an isolated Mo adatom on Ru(0001) under 3% biaxial compressive strain was studied in r2SCAN+rVV10 (remark: this method missed its lab check on metal adatoms), where its adatom binding energy relative to the free atom (negative = bound) equals -4.809 eV. a single O adatom on Cu(100) was studied in DFT-PBEsol (remark: not checked against measurements), where its adatom binding energy relative to the free atom (negative = bound) equals -5.500 eV. a single Ru adatom on one layer of pseudomorphic Nb on W(110) was studied in r2SCAN+rVV10 (remark: this method missed its lab check on metal adatoms; the added element's arrangement is assumed), where its adatom binding energy relative to the free atom (negative = bound) equals -6.258 eV. C_1 on monolayer MoS2 was studied in HSE06+D3(BJ)//r2SCAN+rVV10 (remark: not checked against measurements; the adatom is metastable, as it's lower once it enters or rearranges the surface), where its adatom binding energy relative to the free atom (negative = bound) equals -2.414 eV. a Cu monomer on Rh(111) was studied in RPBE (remark: the same calculation in r2SCAN+rVV10 missed its lab check on metal adatoms), where its adatom binding energy relative to the free atom (negative = bound) equals -2.582 eV. a Cl monomer on Ta(110) was studied in RPBE (remark: not checked against measurements), where its adatom binding energy relative to the free atom (negative = bound) equals -4.305 eV. a single Cu adatom on Mo(110) with Co in a quarter of its top layer was studied in RPBE (remark: the same calculation in r2SCAN+rVV10 missed its lab check on metal adatoms; the added element's arrangement is assumed), where its adatom binding energy relative to the free atom (negative = bound) equals -3.011 eV. a single ruthenium adatom on Co(0001) whose surface layer is a quarter Ni was studied in r2SCAN+rVV10 (remark: this method missed its lab check on metal adatoms; the added element's arrangement is assumed), where its adatom binding energy relative to the free atom (negative = bound) equals -4.765 eV. a single Cu adatom on bare rutile TiO2(110) was studied in HSE06+D3(BJ)//r2SCAN+rVV10 (remark: the same calculation in r2SCAN+rVV10 missed its lab check on metal adatoms; the program warned about an electronic state; may depend on the cell and k-mesh; depends on the slab's thickness), where its adatom binding energy relative to the free atom (negative = bound) equals -1.451 eV. Within DFT-PBEsol, a F monomer on Ir(111) (remark: not checked against measurements) is found to have an adatom binding energy relative to the free atom (negative = bound) of -3.725 eV. Within DFT-PBEsol, a single manganese adatom on a bare AlN(10-10) surface (remark: the same calculation in r2SCAN+rVV10 missed its lab check on metal adatoms) is found to have an adatom binding energy relative to the free atom (negative = bound) of -2.392 eV. a W monomer on Re(0001) was studied in r2SCAN+rVV10 (remark: this method missed its lab check on metal adatoms), where its adatom binding energy relative to the free atom (negative = bound) equals -6.454 eV. Within DFT-PBEsol, an Ir monomer on Al(111) (remark: the same calculation in r2SCAN+rVV10 missed its lab check on metal adatoms; the adatom is metastable, as it's lower once it enters or rearranges the surface) is found to have an adatom binding energy relative to the free atom (negative = bound) of -7.561 eV. a single Si adatom on bare tetragonal W2N(001), of the β-Mo2N type was studied in r2SCAN+rVV10 (remark: not checked against measurements; the slab's magnetism may be an artefact; the surface is metastable, as it has a lower form), where its adatom binding energy relative to the free atom (negative = bound) equals -6.215 eV.